Computed values

* Al at the fcc Cu Σ5 (310)[001] symmetric tilt GB, substituting on the most compressed Cu site, one solute atom per 0.81 nm²: r²SCAN (remark: this method missed its lab check) E$_{seg}$ vs. substitutional solute in bulk Cu (E$_{seg}$ < 0: segregation favored) 0.03 eV
* Cl at the coincidence interface of Cu(111) with Ti(0001), substituting for Cu 0.5 Å from the interface plane, one solute atom per 0.66 nm², matched at 4:3 surface cells, rotated by 30°, Ti strained by -0.6% and -0.6%: r²SCAN (remark: not checked against measurements; an idealized interface, with no sites tried inside the Ti; a lower, rearranged form isn't counted) E$_{seg}$ vs. substitutional solute in bulk Cu (E$_{seg}$ < 0: segregation favored) -1.01 eV
* S at the coincidence-site interface formed by Cu(111) and wurtzite-type AlN(0001) with Al termination, one solute atom per 0.72 nm², matched at 13:9 surface cells, rotated by 13.9°, AlN strained by -2.2% and -2.2%: r²SCAN (remark: not checked against measurements; an idealized interface, with no sites tried inside the AlN) energy change on moving the solute from a substitutional site in bulk Cu to the most stable segregation site -1.38 eV
* Ta at the coincidence interface of Cu(111) with bcc Ta(110), one solute atom per 0.78 nm², matched at 14:10 surface cells, rotated by 10.2°, Ta strained by 3.1% and -2.7%: PBEsol (remark: not checked against measurements; an idealized interface, with no sites tried inside the Ta) energy change on moving the solute from a substitutional site in bulk Cu to the most stable segregation site -0.70 eV
* In at the Cu(111)/TiN(111) coincidence interface with Ti-terminated TiN, substituting on the most compressed Cu site, one solute atom per 0.66 nm², matched at 4:3 surface cells, rotated by 30°, TiN strained by -2.4% and -2.4%: r²SCAN (remark: not checked against measurements; an idealized interface, with no sites tried inside the TiN) E$_{seg}$ vs. substitutional solute in bulk Cu (E$_{seg}$ < 0: segregation favored) -0.01 eV
* Zr segregant at the N-terminated Cu(111)/WC-type TaN(0001) coincidence interface, one solute atom per 0.66 nm², matched at 4:3 surface cells, rotated by 30°, TaN strained by -0.6% and -0.6%: RPBE (remark: not checked against measurements; an idealized interface, with no sites tried inside the TaN; the two sides sheared, so it depends on the coverage) energy change on moving the solute from a substitutional site in bulk Cu to the most stable segregation site -3.10 eV
* Ti at the Cu(111)/α-Al$_2$O$_3$(0001) coincidence interface with O-terminated α-Al$_2$O$_3$, substituting on the most compressed Cu site, one solute atom per 0.72 nm², matched at 13:4 surface cells, rotated by 13.9°, Al2O3 strained by -4.2% and -4.2%: r²SCAN (remark: not checked against measurements; an idealized interface, with no sites tried inside the Al2O3; the host has moments that may be an artifact; the boundary rebuilt around the solute; the solute relaxes over 1 Å off that site) E$_{seg}$ vs. substitutional solute in bulk Cu (E$_{seg}$ < 0: segregation favored) -6.07 eV
* Ag at the Cu(111)/C-terminated 3C-SiC(-1-1-1) coincidence interface, one solute atom per 0.72 nm², matched at 13:9 surface cells, rotated by 13.9°, SiC strained by -1.4% and -1.4%: PBEsol (remark: not checked against measurements; an idealized interface, with no sites tried inside the SiC) energy change on moving the solute from a substitutional site in bulk Cu to the most stable segregation site -0.04 eV
* Co at the Cu/SiO$_2$ coincidence phase boundary, (111) plane of Cu against the O-terminated (0001) plane of α-quartz SiO$_2$, substituting on the most open Cu site, one solute atom per 0.66 nm², matched at 4:1 surface cells, rotated by 0°, SiO2 strained by 2.8% and 2.8%: r²SCAN (remark: not checked against measurements; an idealized interface, with no sites tried inside the SiO2) E$_{seg}$ vs. substitutional solute in bulk Cu (E$_{seg}$ < 0: segregation favored) -0.35 eV
* Sn at the coincidence-type interphase boundary between (111)-oriented Cu and (0001)-oriented, Ta-terminated trigonal Ta$_2$N, one solute atom per 0.72 nm², matched at 13:9 surface cells, rotated by 13.9°, Ta2N strained by -1.2% and -1.2%: RPBE (remark: not checked against measurements; an idealized interface, with no sites tried inside the Ta2N) energy change on moving the solute from a substitutional site in bulk Cu to the most stable segregation site -0.34 eV